Simulation summary

alpha-Fe, substitutional Ru (Ru_{Fe}); DFT-PBEsol; solute local moment: 0.4 μB; ΔM_tot (defective minus pristine cell): -1.0 μB
amorphous InGaZnO_x (In/Ga/Zn molar ratio 1/2/1), O atom (bonded to 2 Ga and 1 Zn; to 3 Ga and 1 Zn without the defect; 3.04 Å from the defect) at interstitial H (charge +1; as a hydroxyl; nearest metals Ga at 2.3 Å, Zn at 2.4 Å, Ga at 2.5 Å, Zn at 2.7 Å and Ga at 2.9 Å); HSE06 on r2SCAN geometries (remark: such values missed their lab check; a learned potential made the glass); ¹⁷O NMR quadrupolar coupling parameter C_Q: 2.85 MHz
argutite (GeO₂), O-site S (S_{O}); DD-RSH-CAM (remark: a charge may not be stable); ZPL (e⁻ capture at q = +1): 2.98 eV; E_rel (e⁻ capture at q = +1): 0.93 eV; average phonon energy ⟨ħω⟩ for electron trapping at a defect of charge +1: 77 meV; lower bound on the HR factor for electron capture at charge +1: 12.0; classical activation energy for non-radiative electron capture by a centre of charge +1: 1.13 eV; luminescence peak if a centre of charge +1 captures an electron radiatively: 2.05 eV
cassiterite (SnO₂), O-site C (C_{O}), charge -1, spin 1/2, about C2v symmetry, nucleus: Sn with 6 O at 2.03 to 2.07 Å, 4.85 Å from the atom with the most spin, mean of 4 alike; DD-PBE0 on HSE06 geometries; net spin within the atom's Voronoi cell: 0.001 electrons
aqueous conversion of [Cu(C2H6O2)(H2O)5]²⁺ (octahedral, doublet, ligand bound by 1 alcohol OH, protonated at alcohol O and coordinated alcohol O) to [Cu(C2H6O2)(H2O)4]²⁺ (square pyramidal, doublet, ligand bound by 1 alcohol OH, protonated at alcohol O and coordinated alcohol O), balanced by liquid water; ligand, in any protonation state: ethylene glycol; r2SCAN-D4/SMD//B3LYP-D4 with no outer waters (remark: not checked against measurements); ΔG° at 25 °C: 13.1 kJ mol⁻¹
zincblende InP, H interstitial (Hᵢ), charge -1, atom: In with 1 H at 2.06 Å and 4 P at 2.56 to 2.74 Å, 2.1 Å from the defect; DFT-r2SCAN; ground-state q_Bader(In): 0.90 e; In Bader charge variation ΔQ with respect to the perfect lattice: 0.08 e
magnesium interstitial in amorphous W₂N, starting positions at the largest voids, after relaxation, mean over sites; PBEsol on r2SCAN geometries (remark: the same calculation in r2SCAN missed its lab check; a learned potential made the glass; the glass settled further at some sites; single hops understate the barrier to diffusion); Em of the easiest single hop: 1.86 eV; insertion energy at the transition state of the easiest hop, with respect to bulk Mg: 1.55 eV
hexagonal Zr-Ir compound Zr₅Ir₃ [P6₃/mcm, #193], r2SCAN lattice parameters and atomic positions; r2SCAN + Boltzmann transport with a constant mean free path (remark: this method missed its lab check; the bands' parts of the mean Hall coefficient nearly cancel, so unequal scattering could change even its sign; so anisotropic that a polycrystal's value can lie far from the mean); 295 K Hall concentration (unsigned, from the mean Hall coefficient): 1.72 ×10²² cm⁻³; μ_Hall/ℓ (T = 295 K, MFP ℓ in nm): 1.94 cm²/(V s)
β-Si₃N₄, Si interstitial (Siᵢ), spin-polarized, total moment 1 μB at charge state -3 and 0 μB at charge state -4, not the lowest-energy structure but a metastable one at charge state -3; DD-r2SCAN (remark: an unsure charge correction; such barriers missed their lab check, and real ones can be far lower); classical barrier for electron capture at charge state -3 (configuration-coordinate diagram): 0.02 eV; electron capture barrier from Marcus theory (initial charge state -3): 0.01 eV
4H-SiC [P63mc], vacancy of Si next to interstitial H, 4H polytype, charge -2, spin 1/2, on the quasi-cubic site of Si, about C1 symmetry, nucleus: Si with 4 C at 1.84 to 1.90 Å, 1.84 Å from the atom with the most spin; r2SCAN on HSE06 geometries (remark: the isotropic part lacks core polarization); isotropic ²⁹Si hyperfine parameter A_iso: 30.2 MHz; anisotropic ²⁹Si hyperfine constant b (A∥ = a + 2b): 1.23 MHz
the gas-phase dissociative electron attachment e⁻ + Hf(OiPr)4 → Hf(OiPr)3⁻ + OiPr; ωB97M-V//ωB97X-D3(BJ) (remark: not checked against measurements); Eth (thermochemical, 0 K): 4.88 eV
Cu(CH₃N(CH₃)CH₂C(CH₃)O)* → Cu* + CH₃N(CH₃)CH₂C(CH₃)O* on Cu(111); rev-vdW-DF2 (remark: DFT didn't follow the whole path); Cu-O bond length in the transition state (breaking bond): 2.98 Å; ν_imag of the transition state (magnitude, slab frozen): 36 1/cm; Bader charge on the adsorbate in the transition state (net): -0.03 e; zero-point energy correction to the forward activation energy: -0.03 eV